Relaxed structures from a DFT study of a vacancy of B next to interstitial H in BN (F-43m)

They can include metastable forms, forms that only their symmetry keeps from distorting, and reference structures, such as a clean host or a free molecule. Many lattices were held, and may come from another functional. Learned potentials proposed many of the starting structures, and made any amorphous part.

A supercell with the defect (107 B, 1 H and 108 N atoms, charge -1, net moment 1 μB), relaxed in HSE06:
216
Lattice="0 10.8294 0 -10.8294 0 0 0 0 10.8294" pbc="T T T"
B -9.02 1.805 0.004
B -5.419 1.798 0.003
B -10.826 3.612 0.006
B -7.218 3.609 0
B -9.024 5.416 0
B -5.414 5.413 -0.001
B -1.804 5.418 0.003
B -7.221 7.22 -0.001
B -3.611 7.219 0
B -5.417 9.023 0.001
B -7.222 10.828 0
N -9.926 0.902 0.902
N -6.322 0.901 0.907
N -2.709 0.902 0.903
N -8.119 2.708 0.905
N -4.514 2.707 0.904
N -0.901 2.709 0.905
N -9.924 4.515 0.905
N -6.317 4.512 0.903
N -2.708 4.514 0.903
N -8.122 6.317 0.903
N -4.513 6.316 0.903
N -0.902 6.32 0.903
N -9.927 8.122 0.9
N -6.319 8.12 0.904
N -2.709 8.118 0.906
N -8.124 9.925 0.901
N -4.516 9.923 0.907
N -0.903 9.926 0.902
B -1.805 0.001 1.804
B -7.22 1.802 1.805
B -3.61 1.803 1.803
B 0 1.804 1.806
B -9.024 3.609 1.806
B -5.415 3.608 1.803
B -1.805 3.61 1.805
B -7.219 5.414 1.805
B -3.609 5.415 1.804
B 0.001 5.416 1.805
B -9.025 7.22 1.804
B -5.414 7.219 1.806
B -1.804 7.221 1.804
B -7.22 9.024 1.805
B -3.61 9.024 1.807
B -0.001 9.025 1.802
B -9.025 10.828 1.803
B -5.416 10.827 1.806
N -8.117 0.901 2.702
N -4.514 0.901 2.706
N -0.902 0.902 2.706
N -9.925 2.708 2.705
N -6.319 2.707 2.705
N -2.709 2.709 2.705
N -8.122 4.513 2.707
N -4.514 4.514 2.705
N -0.901 4.514 2.706
N -9.926 6.317 2.706
N -6.317 6.317 2.707
N -2.708 6.318 2.707
N -8.121 8.12 2.706
N -4.512 8.121 2.709
N -0.901 8.118 2.703
N -9.924 9.923 2.702
N -6.317 9.925 2.708
N -2.707 9.925 2.706
B -3.604 0.002 3.614
B -9.021 1.799 3.606
B -5.419 1.802 3.605
B -1.805 1.804 3.614
B -7.221 3.608 3.61
B -3.612 3.61 3.605
B -0.001 3.605 3.611
B -9.025 5.413 3.61
B -5.415 5.415 3.61
B -1.802 5.418 3.606
B -10.828 7.22 3.609
B -7.219 7.22 3.61
B -3.608 7.223 3.612
B -9.024 9.023 3.608
B -5.412 9.026 3.613
B -1.799 9.024 3.609
B -10.826 10.825 3.61
B -7.219 10.827 3.609
N -9.906 0.9 4.49
N -6.318 0.901 4.511
N -2.707 0.904 4.509
N -8.121 2.707 4.51
N -4.525 2.71 4.499
N -0.901 2.707 4.506
N -9.927 4.511 4.512
N -6.319 4.514 4.51
N -2.71 4.521 4.502
N -8.121 6.316 4.511
N -4.513 6.319 4.512
N -0.901 6.317 4.511
N -9.923 8.118 4.508
N -6.315 8.121 4.512
N -2.706 8.122 4.513
N -8.118 9.923 4.508
N -4.511 9.928 4.514
N -0.899 9.912 4.495
B -5.41 0.002 5.421
B -1.777 0.024 5.436
B -7.221 1.803 5.415
B -3.612 1.792 5.412
B -0.012 1.775 5.424
B -9.028 3.604 5.417
B -5.419 3.609 5.412
B -1.793 3.603 5.409
B -7.22 5.415 5.415
B -3.61 5.418 5.414
B 0 5.412 5.415
B -9.024 7.22 5.413
B -5.412 7.223 5.417
B -1.803 7.223 5.416
B -10.828 9.029 5.411
B -7.218 9.025 5.415
B -3.601 9.036 5.424
B -9.026 10.827 5.41
N -0.84 0.858 6.24
N -2.809 2.799 6.213
N -8.122 0.902 6.316
N -4.514 0.904 6.318
N -9.924 2.707 6.318
N -6.319 2.708 6.316
N -8.121 4.513 6.317
N -4.521 4.52 6.314
N -0.901 4.508 6.319
N -9.926 6.317 6.316
N -6.318 6.318 6.317
N -2.707 6.316 6.317
N -8.119 8.118 6.316
N -4.512 8.122 6.318
N -0.902 8.122 6.315
N -9.914 9.916 6.312
N -6.318 9.926 6.317
N -2.703 9.933 6.322
B -7.22 0.001 7.219
B -3.587 0.025 7.249
B -0.028 0.028 7.19
B -9.03 1.805 7.219
B -5.409 1.803 7.219
B -10.816 3.612 7.224
B -7.22 3.609 7.22
B -3.613 3.602 7.231
B -9.022 5.418 7.221
B -5.418 5.418 7.222
B -1.805 5.41 7.22
B -7.22 7.22 7.22
B -3.608 7.223 7.221
B -0.002 7.224 7.217
B -9.027 9.026 7.213
B -5.415 9.025 7.226
B -1.806 9.04 7.218
H -1.42 2.101 7.616
N -9.928 0.909 8.122
N -6.318 0.902 8.123
N -8.12 2.709 8.123
N -4.516 2.706 8.123
N -9.917 4.522 8.124
N -6.318 4.513 8.123
N -2.705 4.508 8.124
N -8.121 6.319 8.122
N -4.513 6.316 8.123
N -0.903 6.317 8.122
N -9.929 8.124 8.12
N -6.322 8.118 8.123
N -2.709 8.122 8.123
N -8.123 9.927 8.121
N -4.529 9.912 8.126
N -0.909 9.935 8.116
N -2.783 0.857 8.186
N -0.846 2.762 8.18
B -9.031 0.004 9.018
B -1.835 0.027 8.998
B -10.815 1.81 9.04
B -7.219 1.804 9.024
B -3.599 1.773 9.013
B -9.019 3.612 9.027
B -5.412 3.604 9.023
B -1.8 3.613 9.04
B -10.828 5.418 9.026
B -7.219 5.415 9.025
B -3.609 5.412 9.025
B -9.028 7.224 9.022
B -5.416 7.22 9.026
B -1.807 7.223 9.022
B -7.223 9.025 9.024
B -3.614 9.028 9.027
B -0.011 9.037 9.014
B -5.414 10.825 9.028
N -8.122 0.902 9.927
N -4.534 0.9 9.948
N -0.903 0.909 9.927
N -9.914 2.712 9.941
N -6.319 2.707 9.929
N -2.706 2.707 9.931
N -8.12 4.515 9.929
N -4.512 4.511 9.927
N -0.9 4.522 9.938
N -9.926 6.32 9.927
N -6.318 6.316 9.928
N -2.708 6.317 9.927
N -8.125 8.122 9.927
N -4.516 8.117 9.931
N -0.904 8.123 9.925
N -9.93 9.929 9.924
N -6.323 9.923 9.93
N -2.713 9.914 9.941
B -0.007 0.003 10.823
B -1.805 1.805 10.824
B -3.607 3.603 10.826
B -0.002 7.224 10.826
B -9.029 9.027 10.825
B -1.811 9.026 10.828
B -3.615 10.826 10.828
